First-principles data

the reaction Ru(acac)2(CO)2* → Ru(CH3C(O)CHC(CH2)O)(acac)(CO)2* + H* on Ru(0001) precovered with 23.9 B per nm², 1.59 nm² cell, acac: acetylacetonate
functional: harmonic transition-state theory on rev-vdW-DF2
remark: this method missed its lab check on clean surfaces' barriers; the surface itself rearranges; the search may have missed a lower arrangement of the layer; may be too fast, as any rise to the separated fragments isn't counted
lg(k_fwd/s⁻¹) at 200 °C: 0.4
lg(k_fwd/s⁻¹) at 300 °C: 2.5
lg(k_fwd/s⁻¹) at 400 °C: 3.9
log10 of the reactive sticking coefficient at 300 °C: -2.1

reaction Rh(cyclo[CH2CH2CHCHCH2CHCHCH])(acac)* → Rh(acac)* + cyclo[CH2CH2CHCHCH2CHCHCH]* on Rh(211), acac: acetylacetonate
functional: harmonic transition-state theory on r2SCAN+rVV10//rev-vdW-DF2
remark: the same calculation in rev-vdW-DF2 missed its lab check on barriers; an adsorbate's ring lies on the surface, and has nearly left its metal; the slab's lower magnetic state isn't used
lg(k_fwd/s⁻¹) at 200 °C: 7.2
lg(k_fwd/s⁻¹) at 300 °C: 8.2
lg(k_fwd/s⁻¹) at 400 °C: 8.8

cyclo[C(O)CCHCHCHCH]* + O* → cyclo[C(O)CCCHCHCH]* + OH* on Ir(100)
functional: harmonic transition-state theory on RPBE//rev-vdW-DF2
remark: the barrier may be too low, as DFT didn't follow the whole path
log10(k_f/s⁻¹) at 200 °C, per site at unit coverages: 2.6
log10(k_f/s⁻¹) at 300 °C, per site at unit coverages: 4.4
log10(k_f/s⁻¹) at 400 °C, per site at unit coverages: 5.6
log10 of the backward rate constant in site⁻¹ s⁻¹ at 300 °C and unit coverages: 1.9

N–O bond scission of NO* to N* + O* over Pt(111)
functional: harmonic transition-state theory on optB88-vdW//rev-vdW-DF2
remark: the same calculation in rev-vdW-DF2 missed its lab check on barriers
lg(k_fwd/s⁻¹) at 200 °C: -9.1
lg(k_fwd/s⁻¹) at 300 °C: -5.3
lg(k_fwd/s⁻¹) at 400 °C: -2.6
log10 of the backward rate constant in site⁻¹ s⁻¹ at 300 °C and unit coverages: -5.4

reaction Ti(cyclo[CCHCHCHCH])(CH3)2(Cp)* → Ti(CH3)2(Cp)* + cyclo[CCHCHCHCH]* on Si-terminated C49-TiSi2(021) (axes a < c < b)
functional: harmonic transition-state theory on optB88-vdW//rev-vdW-DF2
remark: the same calculation in rev-vdW-DF2 missed its lab check on barriers; DFT didn't follow the whole path
lg(k_fwd/s⁻¹) at 200 °C: 2.1
lg(k_fwd/s⁻¹) at 300 °C: 4.1
lg(k_fwd/s⁻¹) at 400 °C: 5.4
log10 of the backward rate constant in site⁻¹ s⁻¹ at 300 °C and unit coverages: 4.2

surface reaction HCOOH(ad) → CHOH(ad) + O(ad) on ethylbenzene-modified Mo(321) (1.2 molecules nm⁻²), 1.67 nm² cell, PhEt: ethylbenzene
functional: harmonic transition-state theory on r2SCAN+rVV10//rev-vdW-DF2
remark: the same calculation in rev-vdW-DF2 missed its lab check on clean surfaces' barriers
lg(k_fwd/s⁻¹) at 200 °C: 7.6
lg(k_fwd/s⁻¹) at 300 °C: 8.6
lg(k_fwd/s⁻¹) at 400 °C: 9.3
log10 of the backward rate constant in site⁻¹ s⁻¹ at 300 °C and unit coverages: -2.4

the reaction Mo(C6H6)2* → Mo(cyclo[CCHCHCHCHCH])(C6H6)* + H* on Mo/Si-terminated tetragonal MoSi2(110)
functional: harmonic transition-state theory on optB88-vdW//rev-vdW-DF2
remark: the same calculation in rev-vdW-DF2 missed its lab check on barriers
lg(k_fwd/s⁻¹) at 200 °C: 9.4
lg(k_fwd/s⁻¹) at 300 °C: 9.9
lg(k_fwd/s⁻¹) at 400 °C: 10.3
log10 of the backward rate constant in site⁻¹ s⁻¹ at 300 °C and unit coverages: -7.5
log10 of the reactive sticking coefficient at 300 °C: 0.0

reaction ZrCp2Cl2* + H* → ZrCpCl2* + CpH* on Al-terminated D023-ZrAl3(110)
functional: harmonic transition-state theory on rev-vdW-DF2
remark: this method missed its lab check on barriers; a lower path, on which other bonds change too, may exist; only an estimate, as no saddle converged
log10(k_f/s⁻¹) at 200 °C, per site at unit coverages: -2.9
log10(k_f/s⁻¹) at 300 °C, per site at unit coverages: -0.2
log10(k_f/s⁻¹) at 400 °C, per site at unit coverages: 1.8
log10 of the backward rate constant in site⁻¹ s⁻¹ at 300 °C and unit coverages: -2.3

reaction Al(EtCp)(CH3)2* → Al(CH3)2* + (EtCp)* on Al-terminated NiAl(100)
functional: harmonic transition-state theory on RPBE//rev-vdW-DF2
remark: an adsorbate's ring lies on the surface, and has nearly left its metal; no saddle, as the path falls straight to the products
lg(k_fwd/s⁻¹) at 200 °C: 13.0
lg(k_fwd/s⁻¹) at 300 °C: 13.1
lg(k_fwd/s⁻¹) at 400 °C: 13.1

Co(CH2CHCH2)(CO)3* → Co(CH2CHCH)(CO)3* + H* on the Si-terminated CoSi2(111) surface with 5.4 CH3/nm² preadsorbed, cell cross-section 1.49 nm^2
functional: harmonic transition-state theory on rev-vdW-DF2
remark: this method missed its lab check on clean surfaces' barriers; the surface itself rearranges; may be too fast, as any rise to the separated fragments isn't counted
lg(k_fwd/s⁻¹) at 200 °C: 0.2
lg(k_fwd/s⁻¹) at 300 °C: 2.4
lg(k_fwd/s⁻¹) at 400 °C: 4.0

dissociation of adsorbed Al(iPr-amd)Cl2 into adsorbed AlCl2 and adsorbed iPr-amd on Al-terminated Ni2Al3(10-11), iPr-amd: N,N'-diisopropylacetamidinate
functional: harmonic transition-state theory on r2SCAN+rVV10//rev-vdW-DF2
remark: the same calculation in rev-vdW-DF2 missed its lab check on barriers
lg(k_fwd/s⁻¹) at 200 °C: 5.0
lg(k_fwd/s⁻¹) at 300 °C: 6.6
lg(k_fwd/s⁻¹) at 400 °C: 7.7
log10 of the backward rate constant in site⁻¹ s⁻¹ at 300 °C and unit coverages: 1.7
log10 of the reactive sticking coefficient at 300 °C: 0.0

reaction Hhfac* → hfac* + H* on Al/Cu-terminated θ-CuAl2(101), Hhfac: hexafluoroacetylacetone (enol), hfac: hexafluoroacetylacetonate
functional: harmonic transition-state theory on rev-vdW-DF2
remark: this method missed its lab check on barriers; the surface itself rearranges
lg(k_fwd/s⁻¹) at 200 °C: 6.9
lg(k_fwd/s⁻¹) at 300 °C: 7.9
lg(k_fwd/s⁻¹) at 400 °C: 8.6
log10 of the backward rate constant in site⁻¹ s⁻¹ at 300 °C and unit coverages: 2.3
log10 of the reactive sticking coefficient at 300 °C: 0.0